Crystal & Space group & System & Theory & Remark & Result \\
\hline
AuCu$_{2}$PS$_{4}$ & I$\bar{4}$2m & - & HSE06 & - & volumetric mass density 5.391 g/cm³; avg. NN distance r$_{NN}$ 2.189 Å; a-axis length 5.444 Å; c-axis lattice parameter 10.04 Å; average Au-site bond length (4 nearest neighbors) 2.520 Å \\
ordered Sc$_{0.25}$Ga$_{0.5}$Al$_{0.25}$N & I$\bar{4}$ & - & M06-HF & - & calculated E$_{g}$^dir 9.793 eV \\
Nb3W2 & R-3m & - & PET-OMAD-S (machine-learned potential) & without LO-TO splitting & ω$_{max}$(Γ) 218 cm-1 \\
ordered Mg$_{0.75}$Hg$_{0.25}$S$_{0.25}$Se$_{0.75}$ & Amm2 & - & PBEsol & - & S-wave velocity of the polycrystalline material 1.869 km s⁻¹; θ$_{D}$^el 211.9 K \\
BaTe3 & Cmcm & - & r²SCAN & - & E$_{f}$ -1.0 eV per atom \\
LiHfRhSn & F$\bar{4}$3m & - & PET-OMAD-S (machine-learned potential) & - & volume 16 Å^3/atom \\
Ca$_{6}$GeO$_{8}$ & Fm$\bar{3}$m & - & PBEsol & - & G$_{Hill}$ 73.02 GPa; E$_{VRH}$ 180.3 GPa; C11 216.7 GPa; C12 61.43 GPa; C44 70.10 GPa \\
TaIrPtNi & I-4m2 & - & MACE-MPA-0 (machine-learned potential) & - & C44 139.1 GPa; Poisson's ratio from the Hill-averaged bulk and shear moduli 0.313; longitudinal wave speed c$_{L}$ in a polycrystal 4.962 km s⁻¹; S-wave velocity of the polycrystalline material 2.591 km s⁻¹; θ$_{D}$^el 353.2 K \\
Li$_{2}$NaZnF$_{6}$ & Fm$\bar{3}$m & - & r²SCAN+SOC & - & volume 13 Å^3/atom \\
InN & F-43m & -4.5% biaxial strain in the (110) plane & SevenNet-l3i5 (machine-learned potential) & - & softest optical mode frequency at q = 0 (negative if unstable) 443.2 cm-1 \\
CuAlGaO$_{4}$ & Imma & - & r²SCAN+D3(BJ)-ATM & - & spin polarisation near the Fermi level -96.11 %; largest single-site spin moment (m$_{max}$) 0.704 μB \\
HfTiNbPd & P4mm & - & PBEsol & - & C13 118.0 GPa; C33 219.6 GPa; C44 68.00 GPa; orientationally averaged unscreened plasma frequency 4.874 eV; ω$_{p}$ (basal plane) 5.241 eV; direction-averaged ρλ 9.814 10⁻¹⁶ Ω m² \\
Sr2CdMoO6 & I4/m & - & PBEsol & - & calculated E$_{g}$^dir 2.299 eV \\
rhombohedral iridium platinum nickel silicide (IrPtNiSi$_3$) & R3m & on the lattice of CoPtNiSi3 & r²SCAN & - & calculated energy band gap 0.0 eV \\
CuAuS$_{4}$Cl$_{2}$ & C2 & - & HSE06+D3 & - & volume 24 Å^3/atom \\
LaCuTe$_{2}$ & Pmma & - & MS0 & - & volume 33 Å^3/atom \\